RPBE//rev-vdW-DF2 run on the reaction NiCp(NO)* + H* → Ni(NO)* + CpH* on Ni(111) (remark: the path's real top is probably higher; only an estimate, as no saddle converged) finished: transition-state energy relative to the separately adsorbed reactants = 1.70 eV
r2SCAN+rVV10 run on otherwise clean AlN(11-20), reaction C2H5* + H* → C2H6(g) (recombinative desorption) at two bonded surface atoms (Al-C2H5 and N-H), 1.07 nm² cell (remark: not checked against measurements) finished: energy of reaction including desorption of the gaseous product = 0.70 eV
DFT (r2SCAN) run on sinoite (Si2N2O), Al–Al complex (Al_{Si}–Al_{Si}), charge 0, C1 symmetry, atom: the defect's Al, with 1 O and 3 N as neighbours (remark: a nearby empty level may soften the modes too much) finished: on-site force constant along the stiffest axis (all other atoms fixed) = 34.2 eV/Å², on-site force constant along the intermediate principal axis (all other atoms fixed) = 24.0 eV/Å², smallest eigenvalue of the on-site force-constant matrix with all other atoms held fixed = 19.3 eV/Å²
RPBE run on adsorbed Co monomer at a type-B step (triangular microfacet) on Ru(0001) (remark: the same calculation in r2SCAN+rVV10 missed its lab check on barriers) finished: upper-terrace surface diffusion activation energy, hop mechanism = 0.261 eV, diffusion barrier for hopping along the lower step edge = 0.452 eV, activation energy for hopping down over the step edge, starting at the upper edge = 0.533 eV, saddle-point energy for hopping down the step relative to the terrace-diffusion saddle point = 0.420 eV, energy barrier for an adatom at the upper step edge to descend by exchange with a step-edge atom = 0.757 eV, ΔEES for the exchange mechanism, ETS(descent) − ETS(terrace) = 0.645 eV